DFT results

C in place of O with additional F near the interface of amorphous SiO2 atop amorphous InGaZnO4 in model 2, 2.0 Å into the amorphous InGaZnO4 from interface 1 | HSE (remark: one site in one model; includes a wider rearrangement of the stack; an unsure charge correction; not checked against measurements) | E_bind of F (isolated-atom reference, positive = stable against loss of the atom), same charge +3 with and without the atom 3.94 eV | energy required to remove the F atom to a free atom, with the Fermi level at the VBM of amorphous InGaZnO4 1.06 eV | binding energy of F relative to a free F atom (positive if bound), Fermi level at midgap of amorphous InGaZnO4 2.37 eV | fluorine binding energy (positive when bound, relative to the free atom) for E_F at the bottom of the conduction band of amorphous InGaZnO4 3.68 eV
an O vacancy with added F near the interface of amorphous Al2O3 on amorphous InGaZnO4, 5.1 Å into the amorphous Al2O3 from interface 2 | r²SCAN (remark: one site in one model; not checked against measurements) | E_bind of F (isolated-atom reference, positive = stable against loss of the atom), same charge +1 with and without the atom 6.91 eV